[rev-vdW-DF2] Ru(C2H5)Cp(CO)2 adsorbed on Ru(10-15) precovered with 5.9 O per nm², slab cell with a surface area of 1.69 nm² (remark: this method missed its lab check on clean surfaces; the layer rearranges into a higher form than its reference, and a lower one may exist; the search may have missed a lower arrangement of the layer): adsorption energy ΔE_ads (exothermic negative) = -2.63 eV, change in adsorption energy relative to the clean surface (positive = weaker binding) = 0.86 eV